## Si/Ti-terminated TiSi(210) with one Ti atom 5.1 Å below the surface replaced by Sb, cell axes ordered b < c < a
rev-vdW-DF2 results
z(Sb) − z(top atoms of clean surface): -5.20 Å
off-center displacement of Sb: 0.31 Å
nearest Sb–Si separation: 2.53 Å
nearest Sb–Ti separation: 2.99 Å
net charge on antimony (Bader partitioning): 0.04 e
maximum host-atom displacement: 0.27 Å

## Sb substituting for one Ti atom 0.2 Å below the (100) surface of TiN, Sb displaced from the lattice site after relaxation
rev-vdW-DF2 results
z(Sb) − z(top atoms of clean surface): 0.83 Å
off-center displacement of Sb: 1.00 Å
nearest Sb–N separation: 2.28 Å
net charge on antimony (Bader partitioning): 1.39 e
maximum host-atom displacement: 0.08 Å